Calculated properties

| compound | space group | method | result |
|---|---|---|---|
| lithium hexafluoroplatinate(IV) (Li<sub>2</sub>PtF<sub>6</sub>) | P4<sub>2</sub>/mnm | r²SCAN | root-mean-square displacement of Li along one axis at 298 K 0.124 Å; root-mean-square displacement of Pt along one axis at 298 K 0.077 Å; root-mean-square displacement of F along one axis at 298 K 0.112 Å |
| LuBiO<sub>3</sub> | Pnma | r²SCAN | root-mean-square displacement of Lu along one axis at 298 K 0.068 Å; root-mean-square displacement of Bi along one axis at 298 K 0.078 Å; root-mean-square displacement of O along one axis at 298 K 0.092 Å |